Computed values

According to r2SCAN+rVV10, the reaction ZnEt* → Zn* + Et* (further dissociation; following ZnEt2 → ZnEt* + Et*; the grafted Zn is bonded to two O of the surface) on TiO$_2$ (anatase, clean (101) surface) (1.16 nm² supercell) has a QTAIM (Bader) charge of the reacting O atom at the transition state of -1.25 e, a QTAIM (Bader) charge of the reacting Ti atom at the transition state of 2.23 e, a QTAIM (Bader) charge of the reacting Zn atom at the transition state of 1.29 e and a QTAIM (Bader) charge of the reacting C atom at the transition state of -0.32 e. According to r2SCAN+rVV10, the reaction OH* → O* + H* (ligand's decomposition on a metal; following H2O → OH* + H) on clean (110) surface of Ta (1.23 nm² supercell) has a QTAIM (Bader) charge of the reacting O atom at the transition state of -1.21 e and a QTAIM (Bader) charge of the reacting H atom at the transition state of 0.20 e. At the r2SCAN+rVV10 level, the reaction O-H* + SnMe4 → O-SnMe3* + CH4 (first ligand exchange) on hydroxylated α-Al$_2$O$_3$(0001) surface bearing 15.3 bridging OH per nm² (cell area 1.37 nm²) (remark: charges from the smooth valence density) shows a Bader charge Q$_B$ (reacting O, TS) of -1.53 e, a Bader charge Q$_B$ (reacting H, TS) of 0.51 e, a Bader charge Q$_B$ (reacting Sn, TS) of 1.75 e and a Bader charge Q$_B$ (reacting C, TS) of -0.32 e. At the r2SCAN+rVV10 level, the reaction O-H* + Y(EtCp)3 → O-Y(EtCp)2* + EtCpH (first ligand exchange) on hydroxylated bixbyite Y2O3(111), with 3.1 bridging OH per nm² (1.94 nm² cell) shows a QTAIM (Bader) charge of the reacting O atom at the transition state of -1.39 e, a QTAIM (Bader) charge of the reacting H atom at the transition state of 0.37 e and a QTAIM (Bader) charge of the reacting Y atom at the transition state of 2.01 e.